Calculated properties

In3Ga5P2As6 (space group C2, #5) by CAM-B3LYP -> calculated widest gap near the Fermi level 3.240 eV, calculated gap between filled and empty levels 3.240 eV
HfNi2B2 (space group I4/mmm, #139), zirconium-on-hafnium substitution, 1 in 5 by PBEsol -> substitution energy 0.02 eV
In2Ga2P3As (space group Pm, #6), lead-on-indium substitution (site 1 of 4), 1 in 8 by r²SCAN+rVV10 (remark: doubtful) -> net spin moment of the cell 0.185 μB, largest spin moment on one atom 0.035 μB
Hf3Ti2Sb3 (space group P6_3/mcm, #193), neutral antisite hafnium on the titanium sublattice, 32-atom cell by r2SCAN -> mean outward shift of the defect site's first shell of neighbours 0.043 Å, largest shift of a host atom 0.045 Å
SbSeCl (space group R-3m, #166), ultrathin sheet, 2 layers by HSE12+SOC -> calculated band gap 1.94 eV
SrMgPt2Sn(100) (space group I-4m2, #119), 8.7 Å film by HSE06 -> work function 3.60 eV
Pt2BiSb (space group P-6m2), neutral Bi vacancy, 32-atom cell, from the pure elements by PET-MAD-S 1.6 (machine-learned potential) -> formation energy 1.91 eV
ZrTi3Ge3Si5 (space group P2, #3), gallium-on-germanium substitution (next to 2 Ge, 7 Si, 3 Ti and 2 Zr), 1 in 9 by HSE06 -> substitution energy 0.31 eV
MgPdAuZn (space group F-43m, #216) by PBEsol -> bulk modulus 125 GPa
Sn3Ge3S4Se8, ultrathin sheet by HSE06 -> electron affinity 5.32 eV
Ta3Mo2 (space group I4/mmm, #139), neutral hydrogen interstitial, 25-atom cell, Mo-rich by HSE06 (remark: doubtful: it includes the strain energy of another functional's geometry) -> formation energy -0.50 eV
NaLiTe(100) (space group P4/nmm, #129), 13.4 Å film by rMS-RPBEl -> ionization potential 4.54 eV